Calculated properties

MgAl2O4 spinel(100) / r²SCAN / surface energy γ: 1.41 J m-2; vs experiment: MgAl2O4 (spinel, Fd-3m): mean surface energy = 1.8 J/m² (surface enthalpy, average over faces, derived indirectly, oxide melt solution calorimetry)